First-principles data

At the scalar-relativistic CCSD(T) level, a pair of neutral Cl and Cr atoms in vacuum (head-on approach along the lowest potential curve found, at the stated c.m. energy) (remark: not checked against measurements) shows a minimum internuclear distance at a collision energy of 1000 eV of 0.4711 Å and a minimum internuclear distance at a collision energy of 3000 eV of 0.3114 Å.
At the RPBE//rev-vdW-DF2 level, intermetallic RuZn$_{3}$ (I4/mmm, #139) (remark: not checked against measurements) shows an enthalpy of formation at 298 K (harmonic approximation) of -0.116 eV per atom.
According to r²SCAN molecular dynamics, the recoil ejection of H from the surface of α-quartz SiO2(10-10) with 7.6 vicinal silanols per nm² (single recoil event of 7.694 eV, outermost H knocked outward at 0° to the surface normal, 1 H-O bond to the substrate, 1.31 nm² supercell at 0 K) has a local magnetic moment in the atomic spheres of the H at 1.42 fs of 0.00 μB, a local magnetic moment in the atomic spheres of the H at 3 fs of 0.00 μB, a local magnetic moment in the atomic spheres of the H at 4.98 fs of 0.00 μB, a local magnetic moment in the atomic spheres of the H at 8.35 fs of 0.30 μB and a local magnetic moment in the atomic spheres of the H at 13.93 fs of 0.36 μB.
According to PBEsol on rescaled r²SCAN geometries, a free-standing (001) nanofilm (thickness 1.17 nm) of tantalum arsenide (TaAs) (I4$_{1}$md, #109) (8 atomic planes, different top and bottom terminations (top: Ta), 300 K, current flow in the better-conducting in-plane ⟨100⟩ direction) (remark: not checked against measurements; a lower magnetic state may have been missed) has a width-normalised ballistic conductance for a chemical potential shift of -0.2 eV of 7.75 G₀/nm, a width-normalised ballistic conductance for a chemical potential shift of -0.1 eV of 8.00 G₀/nm, a width-normalised ballistic conductance for a chemical potential shift of +0.1 eV of 5.96 G₀/nm and a width-normalised ballistic conductance for a chemical potential shift of +0.2 eV of 5.44 G₀/nm.
According to BEEF-vdW on rev-vdW-DF2 geometries, an ordered monolayer of the amine C4H11N (R-NH2 → RNH2*, R = butyl) on bare (111)-oriented copper surface (5.21 molecules per square nanometre, with 2 in the computational cell) (remark: not checked against measurements; not every molecule is bonded to the surface) has an energy of reaction per attached molecule starting from the unfunctionalised substrate and the gas (negative if downhill) of -0.57 eV.
At the optB88-vdW on rev-vdW-DF2 geometries level, an ordered monolayer of the thiol C6H5F9S (R-SH → RS* + H*, R = 1H,1H,2H,2H-perfluorohexyl, H* on a surface anion) on bare monoclinic WO3(001) (3.69 molecules per nm², 2 per cell) (remark: not checked against measurements; protons moved, so the layer isn't quite the equation's product) shows an energy of reaction per attached molecule starting from the unfunctionalised substrate and the gas (negative if downhill) of -1.73 eV.
At the HSE06 on r²SCAN+rVV10 geometries level, titanium-doped ZrO$_{2}$ in the polar Pca2_1 phase, Ti on 6.25% of cation sites ((001) film, in-plane biaxial strain 0%, a single quasi-random Zr$_{30}$Ti$_{2}$O$_{64}$ configuration) (remark: not checked against measurements) shows a computed VBM–CBM gap (counting any defect levels) of 4.7 eV.
At the LAK on r²SCAN geometries level, an In atom (neighbours O at 2.02, 2.16, 2.20 and 2.38 Å; nearest metal In at 3.11 Å; 2.03 Å from the defect) with the most spin in its sphere at an O vacancy (charge +1; the missing O was bonded to 3 In and 1 Zn; nearest metals In at 1.6 Å, In at 2.0 Å, In at 2.8 Å, Zn at 2.8 Å and Zn at 3.3 Å) in amorphous InGaZnO4 of low density (5.24 g/cm³) (remark: not checked against measurements; a learned potential made the glass; the isotropic part lacks core polarization; this form is never the stable one in HSE06) shows an isotropic hyperfine parameter a for In-115 of 1770 MHz, a ¹¹⁵In hyperfine coupling tensor principal component (smallest in magnitude) of 1698 MHz, a second-strongest principal hyperfine coupling to the indium-115 nucleus of 1702 MHz and a largest-magnitude principal value of the ¹¹⁵In hyperfine tensor of 1908 MHz.
At the LDA level, Ga-doped wurtzite Al$_{0.75}$Sc$_{0.25}$N with Ga on 16.7% of cation sites ((0001) epitaxial film, biaxial strain of -3%, alloy modelled by one Al$_{28}$Sc$_{12}$Ga$_{8}$N$_{48}$ SQS, spatially uniform P reversal passing through hexagonal BN-like layers) (remark: the same calculation in r2SCAN+rVV10 missed its lab check; real films switch at far lower fields) shows an intrinsic coercive field from the maximum slope of the switching path, forward of 41.0 MV/cm and an intrinsic coercive field from the maximum slope of the switching path, backward of 41.5 MV/cm.
According to harmonic transition-state theory on r²SCAN+rVV10//rev-vdW-DF2, Mo–Cl bond cleavage in adsorbed MoCl on Mo(111), leaving Mo* and Cl* (remark: the same calculation in rev-vdW-DF2 missed its lab check on barriers) has a log10(k$_{1}$/s⁻¹), forward step, T = 200 °C of 8.2, a log10(k$_{1}$/s⁻¹), forward step, T = 300 °C of 9.0, a log10(k$_{1}$/s⁻¹), forward step, T = 400 °C of 9.5 and a log10(k$_{rev}$/s⁻¹) at 300 °C, per site at unit coverages of 9.9.
At the LAK on r²SCAN geometries level, a Ga atom (bonded to 5 O; 2.57 Å from the defect) at interstitial H (charge +1; as a hydroxyl; nearest metals Zn at 2.4 Å, Ga at 2.6 Å, Ga at 2.6 Å, Zn at 2.8 Å and Zn at 2.8 Å) in amorphous Ga-Zn oxide (Ga:Zn = 5:1) (remark: such values missed their lab check; a learned potential made the glass) shows a C_Q (e²qQ/h) of ⁷¹Ga of 8.4 MHz.
At the HISS level, hydrogen interstitial near the heterointerface of an amorphous HfO$_{2}$ film on amorphous InGa$_{3}$Zn$_{2}$O$_{8}$ (on the a-InGa$_{3}$Zn$_{2}$O$_{8}$ side, 4.9 Å from interface 1, bonds: 1 O at charge +1, 1 Ga and 1 Zn at charge -1) (remark: one site in one model; a charge may be bound only by the small cell; its depth differs with its charge; the same calculation in HSE06 missed its lab check) shows a spacing of the (q/q−1) and (q+1/q) charge transition levels, U_eff = ε(q/q−1) − ε(q+1/q), at q = 0 of -4.67 eV.
At the HSE06 level, N on O's site in amorphous In2O3 (at an O site originally bonded to In at 2.06 Å, In at 2.13 Å, In at 2.21 Å, In at 2.44 Å) (remark: a learned potential made the glass; not checked against measurements, and a related check on crystals missed; one site in one model) shows a reaction energy E$_{r}$ for occupying the vacant O site from ½N$_{2}$ (charge state going from 0 to -1, electron chemical potential at the CBM, negative if downhill) of 1.16 eV.
According to ωB97M-V/C-PCM//B3LYP-D4, F⁻-induced Si–Si bond scission in the silicon model cluster Si(SiH$_{3}$)(OH)F–SiH$_{3}$ in water (associative pathway, 3 additional explicit waters, etchant concentration 1 mol/L) (remark: this method missed its lab check) has a Gibbs energy of activation at 25 °C taken as the largest increase from the reactants or any preceding minimum of 38.1 kJ/mol and a per-bond log10 TST rate (rate in s⁻¹) for 1 M etchant at T = 25 °C of 6.1.
At the r²SCAN + defect scattering theory level, oxygen displaced off-center from the titanium lattice site in titanium silicide (TiSi$_{2}$) (Fddd, #70) (lattice parameters ordered a < b < c) (remark: not checked against measurements) shows a Δρ$_{0}$,avg/c in the dilute limit of 27.1 μΩ cm per at.%, a specific residual resistivity along the a axis (dilute limit) of 27.4 μΩ cm per at.%, a Δρ$_{0}$,b/c in the dilute limit of 29.6 μΩ cm per at.% and a specific residual resistivity along the c axis (dilute limit) of 24.4 μΩ cm per at.%.
According to HSE06 on r²SCAN+rVV10 geometries, calcium zirconium oxide (Ca$_{4}$Zr$_{3}$O$_{10}$) (P2$_{1}$/c, #14) (remark: the Ruddlesden-Popper cell can't hold tilts that may lower it) has a computed VBM–CBM gap of 5.8 eV.
At the r²SCAN level, Gd-doped wurtzite AlN with Gd on 16.7% of cation sites ((0001) film, in-plane biaxial strain -2%, a single quasi-random Al$_{40}$Gd$_{8}$N$_{48}$ configuration) (remark: the same calculation in r2SCAN+rVV10 missed its lab check) shows a basal-plane high-frequency permittivity ε$_{∞}$,11, 3 ∥ c of 4.81 and an electronic contribution-only relative permittivity ε$_{∞}$,33, 3 ∥ c of 4.97.
According to RPBE, HCl/Nb(110), clean surface (coverage 0.81 per nm², reacted: split into Cl (on Nb) and H (on Nb), 1 Cl-H bond opened) (remark: the same calculation in r2SCAN+rVV10 missed its lab check; other products may be lower) has an adsorption energy with surface reaction, referenced to the gas-phase molecule (exothermic negative) of -2.92 eV.
At the rev-vdW-DF2 level, PO on the Si-terminated (111) surface of NiSi$_{2}$ (remark: this method missed its lab check) shows a formation energy w.r.t. H$_{2}$O(g) + PH$_{3}$(g) + H$_{2}$(g) of -1.09 eV.
At the PBEsol level, Mo_5/1T-PtSe$_{2}$ (monolayer) (lowest-lying isomer found, unreacted with the support) (remark: the same calculation in r2SCAN+rVV10 missed its lab check; rests on an intact structure that is metastable against reacting with the surface; the program warned about an electronic state) shows an E$_{b}$/n relative to isolated adatoms (positive = attractive) of 1.93 eV and an E$_{detach}$ (one atom to an isolated adatom) of 2.71 eV.
At the r²SCAN+rVV10 level, zinc blende Al0.67Sc0.33N with O on 12.5% of the anion sites and compensating vacancies on 4.17% of the cation sites (stress-free, one quasi-random Al30Sc16N42O6 cell) shows a cell volume per cation of 23.01 Å3.
At the r²SCAN level, the recoil ejection of F from the surface of HF-modified H:Si(100)-(2×1) (0.8 added HF/nm², originally one H per dimer atom) (fluorine at the very top of the slab, attached through 1 F–Si bond, recoiling perpendicularly outward, 0 K, 1.18 nm² cell) (remark: Bader's method divides the host's own bonds unreliably) shows an average Bader charge on the bonded Si neighbours prior to recoil of 1.34 e.
At the transition-state theory on r²SCAN+rVV10 (no better than guessing on published processes) level, the initial uptake of MoCl5 after the inhibitor 1-hexene (100 Pa; a layer with a one-molecule gap in each cell wherever it stays) on bare W(110) against amorphous Si$_{3}$N$_{4}$ having 4.3 NH$_{2}$ and 4.3 NH sites per nm² (precursor supplied at 10 Pa) (remark: this method missed its lab check on sticking probabilities; first steps on ideal surfaces, not a film's selectivity; one patch of a glass that a learned potential made; the limits are for a further step that takes 1 s or no time; the slab has a lower form; this approach missed its lab check on selectivity; uptake on Si3N4 may be too high; uptake on W(110) is rough) shows a lower limit of the common logarithm of the W(110)-to-Si$_{3}$N$_{4}$ uptake-rate ratio at 550 °C of -1.1 and a maximum log10 ratio of uptake rates, W(110) over Si$_{3}$N$_{4}$, at 550 °C (upper bound) of 0.5.
At the PBEsol on rescaled r²SCAN geometries level, the complex of off-centre F_Al with one O interstitial in Al (Fm$\bar{3}$m, #225) (108-atom host supercell) (remark: not checked against measurements; takes r2SCAN's k-mesh correction, which is too large for this functional; may include binding to the vacancy beside F; the interaction reaches far, so further shells and periodic images may matter; only an order of magnitude, with no vibrational entropy) shows a log10 of the equilibrium association constant K = [XY]/([X][Y]) in dilute solution at 100 °C (pair and free-solute concentrations per host atom) of 4.4 and a log10 of the equilibrium association constant K = [XY]/([X][Y]) in dilute solution at 400 °C (pair and free-solute concentrations per host atom) of 2.7.